{"formula": "tetragonal TiPbO₃", "case": "Bi_Pb", "xc": "HSE", "remark": "a further charge may be stable; this method missed its lab check", "upper limit of the stable charge-state range [e]": 1, "q_min (lowest stable charge state) [e]": 0.00}
{"formula": "zinc-blende InSb", "case": "O_Sb", "xc": "DD-RSH-CAM", "remark": "a further charge may be stable; this method missed its lab check", "upper limit of the stable charge-state range [e]": 1, "q_min (lowest stable charge state) [e]": 0.00}